DFT results

1. bare alpha-Al₂O₃ (0001), surface Al atom (bonded to 3 O, and to C of the adsorbate; 0.3 Å above the adsorbate-free surface's top heavy atom) beside reacted AlMe2(OiPr) (split into C4H10AlO (on Al and O) and CH3 (on Al)), coverage = 0.73/nm2: PBEsol ΔSCF on r2SCAN+rVV10 geometries (remark: its lab check passed, but had no case like this; its calibration, in a metal, may not carry over; other products may be lower) core-level Al 2p3/2 binding energy (from the vacuum level of the adsorbate-free surface, calibrated to one measured line) 79.12 eV
2. SiCl2 adsorbed on Si-terminated CoSi2(111): detailed balance with unit sticking on rev-vdW-DF2 (remark: this method missed its lab check on binding energies) log10 of the desorption rate constant in s⁻¹ (200 °C) -6.1, log10 of the desorption rate constant in s⁻¹ (300 °C) -2.1, log10 of the desorption rate constant in s⁻¹ (400 °C) 0.6
3. the second intermediate in the aqueous oxidation of the Si-Ge bond of SiH(OH)2-GeH3 (a cluster model of SiGe) by H2O2, 3 further explicit waters, etchant at 1 mol/L, multistep oxidation; at this point: adduct: B3LYP-D4/C-PCM Si-Ge distance (bond to the leaving group) 2.401 Å
4. amorphous In-Zn oxide (In:Zn = 1:3), O atom (bonded to 2 In and 2 Zn; 3.92 Å from the defect) at an O vacancy holding one H (charge -1; as H on metal; the missing O was bonded to 1 In and 3 Zn; nearest metals Zn at 1.5 Å, Zn at 2.0 Å, Zn at 2.1 Å, In at 2.1 Å and In at 3.5 Å): HSE06 on r2SCAN geometries (remark: such values missed their lab check; a learned potential made the glass; it may ionize in a larger cell; metals trap two of the electrons, and in HSE06 such forms are almost never as stable as charge +1; the sign means little, as η is near 1) quadrupole coupling C_Q of ¹⁷O -2.76 MHz
5. Nb₃Se₄ (P6₃/m), r2SCAN lattice parameters and atomic positions: PBEsol + Boltzmann transport with a constant relaxation time (remark: the same calculation in r2SCAN missed its lab check on Hall coefficients for a constant mean free path; the mean Hall coefficient's sign depends on the scattering that is assumed; so anisotropic that a polycrystal's value can lie far from the mean) ordinary weak-field Hall coefficient at 295 K (negative if electron-like) (field along a) -15.6 ×10⁻¹⁰ m³/C, ordinary weak-field Hall coefficient at 295 K (negative if electron-like) (field along c) 9.75 ×10⁻¹⁰ m³/C, ordinary weak-field Hall coefficient at 295 K (negative if electron-like) (averaged over directions) -7.15 ×10⁻¹⁰ m³/C
6. bare Co(0001), Cl atom (in ClSi; bonded to Si) of reacted Si2Cl6 (split into Cl3Si2 (on Co) and 3 × Cl (on Co)), coverage 1.19 per nm²: r2SCAN ΔSCF on r2SCAN+rVV10 geometries (remark: its lab check passed, but had no case like this; other products may be lower) core-level Cl 2p3/2 binding energy (from the Fermi level, calibrated to one measured line) 199.15 eV
7. α-quartz SiO2 (P3221), C on Si's site next to F on O's site, charge -1, C1 symmetry, local vibrational mode: the 2nd highest of 3, in a phonon gap: PBEsol at r2SCAN's lattice (remark: its lab check passed, but had no case like this) harmonic wavenumber 905 cm-1
8. gaseous MoOCl(NEt2)⁺, doublet, cation of: chloro(diethylamido)oxomolybdenum: ωB97X-D3(BJ) Mo-O distance 1.632 Å, Mo-Cl distance 2.218 Å, Mo-N distance 1.855 Å, Cl-Mo-N angle 123 degrees, Cl-Mo-O angle 119 degrees, N-Mo-O angle 114 degrees
9. a single Cu adatom on Mo(110) with Ag in a quarter of its top layer: transition-state theory on PBEsol with r2SCAN+rVV10's prefactor (remark: not checked against measurements; the added element's arrangement is assumed) rate per path of hopping in the easiest direction (25 °C) 92 s⁻¹, rate per path of hopping in the easiest direction (100 °C) 11000 s⁻¹, rate per path of hopping in the easiest direction (250 °C) 2.6e+06 s⁻¹, rate per path of hopping in the easiest direction (400 °C) 5.5e+07 s⁻¹
10. MoO₂I₂ + SiH₃ → MoO₂I + SiH₃I (abstraction, gas phase): collision-limit rate theory on PBE0-D3(BJ)//ωB97X-D3(BJ) (remark: not checked against measurements; no saddle was found, and the real rate may be far lower) log10 of an upper bound on the rate constant in cm³ molecule⁻¹ s⁻¹ (100 °C, high-pressure limit) -9.4, log10 of an upper bound on the rate constant in cm³ molecule⁻¹ s⁻¹ (200 °C, high-pressure limit) -9.3, log10 of an upper bound on the rate constant in cm³ molecule⁻¹ s⁻¹ (300 °C, high-pressure limit) -9.3, log10 of an upper bound on the rate constant in cm³ molecule⁻¹ s⁻¹ (400 °C, high-pressure limit) -9.3
11. a-InGaZnO (In:Ga:Zn = 1:3:2), Ga atom (bonded to 5 O at 1.85 to 2.07 Å), defect-free, melt-quenched sample 4: LAK on r2SCAN geometries (remark: such values missed their lab check; a learned potential made the glass) quadrupole coupling C_Q of ⁷¹Ga -15.9 MHz
12. sublimation In2(C6H12NO)2(Me)4(s) → In2(C6H12NO)2(Me)4(g) (C6H12NO has SMILES CC([O-])=NC(C)(C)C), molecular crystal, space group P-1, hypothetical packing copied from the Al analogue: rev-vdW-DF2 (remark: this method missed its lab check on differences between like compounds) change in zero-point energy on sublimation -5.0 kJ/mol
13. gaseous In(SiH3)2, name: bis(silyl)indium: binary-encounter-Bethe (BEB) theory on Hartree-Fock orbitals with an ωB97M-V threshold (remark: not checked against measurements) total electron-impact ionization cross section at 50 eV 13.5 Å², total electron-impact ionization cross section at 70 eV 13.5 Å², total electron-impact ionization cross section at 100 eV 12.6 Å², total electron-impact ionization cross section at 200 eV 9.46 Å², total electron-impact ionization cross section at 500 eV 5.43 Å², total electron-impact ionization cross section at 1000 eV 3.28 Å²
14. TiN, vacancy-assisted diffusion of substitutional Zn on Ti sites, path: the lowest for long-range travel: DFT-r2SCAN (remark: a rival form or path lies close; not checked against measurements) migration volume (positive if pressure raises the barrier) 6.7 Å³, slope of the migration barrier with tensile biaxial strain in the (001) plane (minimum over orientations) -227 meV/%, slope of the migration barrier with tensile biaxial strain in the (001) plane (maximum over orientations) -179 meV/%, slope of the migration barrier with tensile strain under uniaxial stress along [100] (minimum over orientations) -93 meV/%, slope of the migration barrier with tensile strain under uniaxial stress along [100] (maximum over orientations) -54 meV/%
15. third intermediate in the aqueous cleavage of the Si-N bond of Si(NH2)2F-NHSiH3 (a cluster model of silicon nitride) by HF2⁻, 4 further explicit waters, etchant at 1 mol/L, associative path; at this point: adduct: ωB97M-V/SMD//B3LYP-D4 Si-N Wiberg bond order (bond to the leaving group) 0.58, intrinsic atomic orbital charge on the central Si 1.85 e, intrinsic atomic orbital charge on the leaving N -1.17 e
16. H/Si(001)-(2×1) with ε∥ = +1.5%, reaction C (second layer) + Si (top layer) → C (top layer) + Si (second layer) (direct exchange between the top two layers; the two bonded atoms swap places directly, with no adatom or vacancy to help), surface supercell of 2.44 nm²: r2SCAN+rVV10 (remark: not checked against measurements) activation barrier 2.94 eV, reverse barrier 3.51 eV
17. monoclinic HfO₂, Hf-site Mn, lowest-energy configuration for each charge state: DFT-HSE06 (remark: the supercell may bias an open shell's anisotropy; not checked against measurements) transition level above the valence band top at a hydrostatic volume change of -1.5% (0/-1) 2.019 eV, transition level above the valence band top at a hydrostatic volume change of +1.5% (0/-1) 1.814 eV, transition level above the valence band top at +2% biaxial strain in the (001) plane (0/-1) 1.599 eV, transition level above the valence band top at -1% strain under uniaxial stress along [100] (0/-1) 1.978 eV, transition level above the valence band top at +1% strain under uniaxial stress along [100] (0/-1) 1.842 eV
18. the aqueous cleavage of the Ga-P bond of Ga(OH)2(H2O)-PH2 (a cluster model of GaP) by water (helped by NH3), 3 further explicit waters, etchant at 1 mol/L, hydrolysis: ωB97M-V/SMD//B3LYP-D4 (remark: this method missed its lab check; the metal has fewer neighbors than in many solids, so may react far more easily than its film; the metal may hold too few waters; ωB97M-V's barriers on metals are below measured ones) gas-phase electronic part of the Gibbs energy barrier at 25 °C 115.9 kJ/mol, continuum solvation part of the Gibbs energy barrier at 25 °C -16.9 kJ/mol, zero-point part of the Gibbs energy barrier at 25 °C -17.6 kJ/mol, thermal enthalpy part of the Gibbs energy barrier at 25 °C 1.0 kJ/mol, entropic (-TΔS) part of the Gibbs energy barrier at 25 °C -3.0 kJ/mol
19. reaction of BBr₃ with HCOOH to form BBr₂OCHO and HBr in the gas phase: ωB97M-V//ωB97X-D3(BJ) Eckart tunneling factor at the highest transition state (100 °C) 1, Eckart tunneling factor at the highest transition state (200 °C) 1, Eckart tunneling factor at the highest transition state (300 °C) 1, Eckart tunneling factor at the highest transition state (400 °C) 1
20. loss of one H atom from adsorbed SiH₂Br to the surface, forming SiHBr* and H*, on Si-terminated MoSi₂(112) in the tetragonal phase: r2SCAN+rVV10//rev-vdW-DF2 (remark: the same calculation in rev-vdW-DF2 missed its lab check) activation barrier from the adsorbed reactant 0.64 eV
21. *CH₃C(C)OH → *CH₃C(C)O + *H over Ru(0001): RPBE//rev-vdW-DF2 (remark: not checked against measurements) reaction energy (each species adsorbed separately) 0.01 eV
22. fluorinated β-Ga2O3(010), with 11.6 F per nm², ligand transfer F* + SiHCl(CH3)2 → Cl* + SiHF(CH3)2, which hands Cl to a top Ga atom (originally bonded to 3 F and 2 O), 1.37 nm² cell: rev-vdW-DF2//r2SCAN+rVV10 (remark: r2SCAN+rVV10 missed its lab check on barriers; the surface is metastable, as it has a lower form) activation barrier (from the adsorbed state) 0.61 eV, transition-state energy (relative to the separated reactants) -0.28 eV, reverse barrier (from the adsorbed products) 0.08 eV
23. amorphous InGaZnO₄ quenched at 270 K/ps, O atom (bonded to 1 Ga and 2 Zn; 3.39 Å from the defect) at an O vacancy (charge 0; the missing O was bonded to 1 In and 2 Ga; nearest metals Ga at 1.7 Å, In at 2.0 Å, Ga at 2.1 Å, Ga at 3.0 Å and Zn at 3.3 Å): DFT-r2SCAN (remark: such values missed their lab check; a learned potential made the glass) quadrupole coupling C_Q of ¹⁷O 4.87 MHz, field-gradient asymmetry η 0.62
24. anatase TiO2 with 1 Mg for Ti and 2 Ta for Ti in 8 formula units, lowest arrangement found, stress-free, space group Cm: r2SCAN+rVV10 (remark: not checked against measurements) share of O in the valence band edge 0.97, share of Ti in the conduction band edge 0.90, share of Ta in the conduction band edge 0.07
25. an adlayer of atomic B on W(110), 1.14 nm² cell: rev-vdW-DF2 (remark: lies above a mixture of thinner and denser layers in rev-vdW-DF2) work function (22.0 per nm²) 5.93 eV, mean Bader charge per adsorbate (22.0 per nm²) -0.30 e
26. Si-N bond-breaking reaction in wet etching of silicon nitride by aqueous F⁻ (cluster model Si(NH₂)₂F-NHSiH₃), 6 additional explicit water molecules, 1 M etchant, associative mechanism: ωB97M-V/C-PCM//B3LYP-D4 (remark: this method missed its lab check; probably overstates the barrier, as another protonated group would leave first; ωB97M-V's Si-N barriers are far below those from measured etch rates) Gibbs energy barrier at 25 °C (largest rise from the reactants or any minimum reached first) 71.0 kJ/mol, log10 of the Eyring rate per bond in s⁻¹ (25 °C, 1 mol/L of etchant) 0.4
27. the aqueous conversion of [VF4(H2O)2]⁻ (octahedral, triplet) to [VF4(H2O)]⁻ (trigonal bipyramidal, triplet), balanced by liquid water: PBE0-D3(BJ)/SMD//B3LYP-D4 with no outer waters (remark: not checked against measurements) standard Gibbs energy change at 25 °C 3.5 kJ/mol
28. bare RuAl(110), surface Ru atom (bonded to 6 Al and 4 Ru, and to 2 C of the adsorbate; 0.2 Å above the adsorbate-free surface's top heavy atom; one of 2 alike) beside reacted Mo(CO)6 (split into C5MoO5 (on Al and Ru) and CO (on Al and Ru)), coverage 1.00 per nm²: r2SCAN ΔSCF on r2SCAN+rVV10 geometries (remark: its lab check passed, but had no case like this; other products may be lower) core-level Ru 3d5/2 binding-energy shift (relative to the substrate's own line) 0.45 eV, initial-state part of the Ru 3d5/2 shift (relative to the substrate's own line) 0.47 eV, final-state (screening) part of the Ru 3d5/2 shift (relative to the substrate's own line) -0.02 eV
29. amorphous In-Ga-Zn oxide (In:Ga:Zn = 5:1:6), Zn atom (bonded to 5 O; 3.02 Å from the defect) at interstitial H (charge +1; as a hydroxyl; nearest metals In at 2.5 Å, In at 2.7 Å, In at 2.7 Å, Zn at 2.8 Å and Zn at 3.0 Å): HSE06 on r2SCAN geometries (remark: such values missed their lab check; a learned potential made the glass) quadrupole coupling C_Q of ⁶⁷Zn -22.6 MHz
30. gas-phase dissociation Bi(vinyl)3 → Bi(vinyl)2 + C2H3: PBE0-D3(BJ)//ωB97X-D3(BJ) (remark: not checked against measurements) bond dissociation energy at 0 K 2.32 eV
31. single gas-phase pair of neutral Ne and Rh atoms, unrestricted formalism, lowest electronic state obtained: scalar-relativistic MP2 (remark: unlike r2SCAN's) net number of unpaired spins (2 Å apart) 1
32. Cl in place of one Cu atom 3.6 Å below the Cu(100) surface: r2SCAN+rVV10 on rescaled rev-vdW-DF2 geometries (remark: the same calculation in rev-vdW-DF2 missed its lab check on pure metals) substitution energy (Cl taken from gaseous HCl minus ½ H2, Cu returned to solid Cu) 2.52 eV, segregation energy (from the like site 5.4 Å deep, negative if this site is favored) 0.14 eV